Within r2SCAN, trigonal BaCaGa4O8 (P-31m) is found to have an absolute value of the nuclear quadrupole coupling constant of calcium of 2.22 MHz, a Ca NQR frequency ν_NQR (highest line) of 0.475 MHz, a main component V_zz of the EFG tensor at Ga of 1.58 ×10²¹ V/m², an EFG asymmetry (Ga) of 0.00, an absolute value of the nuclear quadrupole coupling constant of gallium of 6.53 MHz and a Ga NQR frequency ν_NQR (highest line) of 3.26 MHz.
orthorhombic BaCaGa2 (Cmcm) was studied in r2SCAN, where its absolute value of the nuclear quadrupole coupling constant of calcium equals 0.768 MHz, its Ca NQR frequency ν_NQR (highest line) equals 0.163 MHz, its main component V_zz of the EFG tensor at Ga equals 2.66 ×10²¹ V/m², its EFG asymmetry (Ga) equals 0.09, its absolute value of the nuclear quadrupole coupling constant of gallium equals 11.0 MHz and its Ga NQR frequency ν_NQR (highest line) equals 5.50 MHz.
Y2Rh2Ga (C2/c) was studied in r2SCAN, where its absolute value of the nuclear quadrupole coupling constant of gallium equals 24.8 MHz and its Ga NQR frequency ν_NQR (highest line) equals 12.4 MHz.
Cs2AgAlSb2 (Ibam) was studied in r2SCAN+rVV10, where its absolute value of the nuclear quadrupole coupling constant of antimony equals 53.7 MHz and its Sb NQR frequency ν_NQR (highest line) equals 14.3 MHz.
Within r2SCAN, hexagonal NRuV2 (P63/mmc) is found to have an absolute value of the nuclear quadrupole coupling constant of ruthenium of 55.5 MHz, a Ru NQR frequency ν_NQR (highest line) of 16.7 MHz, a main component V_zz of the EFG tensor at N of 0.09 ×10²¹ V/m², an EFG asymmetry (N) of 0.00, an absolute value of the nuclear quadrupole coupling constant of nitrogen of 0.047 MHz and a N NQR frequency ν_NQR (highest line) of 0.035 MHz.
Within r2SCAN, C40 vanadium digermanide (P6422) is found to have an absolute value of the nuclear quadrupole coupling constant of germanium of 32.8 MHz and a Ge NQR frequency ν_NQR (highest line) of 5.30 MHz.
Within r2SCAN, MgCuZn4 (Pmma) is found to have an absolute value of the nuclear quadrupole coupling constant of copper of 7.13 MHz and a Cu NQR frequency ν_NQR (highest line) of 3.74 MHz.
triclinic Br8PuRb2Sr (P-1) was studied in r2SCAN+U, where its absolute value of the nuclear quadrupole coupling constant of strontium equals 60.4 MHz and its Sr NQR frequency ν_NQR (highest line) equals 9.58 MHz.
monoclinic S4TiV (C2/m) was studied in r2SCAN+rVV10, where its absolute value of the nuclear quadrupole coupling constant of vanadium equals 4.25 MHz and its V NQR frequency ν_NQR (highest line) equals 0.909 MHz.
Within r2SCAN, orthorhombic CoCuSc3 (Fmmm) is found to have an absolute value of the nuclear quadrupole coupling constant of copper of 6.26 MHz and a Cu NQR frequency ν_NQR (highest line) of 3.51 MHz.
tetragonal Al4Ga2LaRh (P4/mmm) was studied in r2SCAN, where its absolute value of the nuclear quadrupole coupling constant of aluminum equals 8.28 MHz and its Al NQR frequency ν_NQR (highest line) equals 2.45 MHz.
tetragonal Ba2Bi3La4N2 (I4/mmm) was studied in r2SCAN+rVV10, where its absolute value of the nuclear quadrupole coupling constant of lanthanum equals 129 MHz, its La NQR frequency ν_NQR (highest line) equals 27.3 MHz, its main component V_zz of the EFG tensor at N equals 1.92 ×10²¹ V/m², its EFG asymmetry (N) equals 0.00, its absolute value of the nuclear quadrupole coupling constant of nitrogen equals 0.948 MHz and its N NQR frequency ν_NQR (highest line) equals 0.711 MHz.
Within r2SCAN, tetragonal Cr2GdNaO8 (I-4m2) is found to have an absolute value of the nuclear quadrupole coupling constant of gadolinium of 83.5 MHz and a Gd NQR frequency ν_NQR (highest line) of 41.8 MHz.
Ba2CaCuFe2F14 (C2/c) was studied in r2SCAN+U, where its absolute value of the nuclear quadrupole coupling constant of calcium equals 2.37 MHz, its Ca NQR frequency ν_NQR (highest line) equals 0.482 MHz, its main component V_zz of the EFG tensor at Cu equals -21.0 ×10²¹ V/m², its EFG asymmetry (Cu) equals 0.62, its absolute value of the nuclear quadrupole coupling constant of copper equals 112 MHz and its Cu NQR frequency ν_NQR (highest line) equals 59.3 MHz.
Within r2SCAN+U, rhombohedral C2CoLiO6 (R-3) is found to have an absolute value of the nuclear quadrupole coupling constant of oxygen of 7.72 MHz and an O NQR frequency ν_NQR (highest line) of 2.08 MHz.
Na3Bi2MnSe6 (P-1) was studied in r2SCAN+rVV10, where its absolute value of the nuclear quadrupole coupling constant of manganese equals 11.4 MHz and its Mn NQR frequency ν_NQR (highest line) equals 3.42 MHz.